First-principles data

Compound; Space group; System; Method; Volume [Å³ per atom]
palladium platinum copper oxide PdPtCu₂O₄; No. 10; -3% uniaxial strain along [001]; BEEF-vdW; 11.8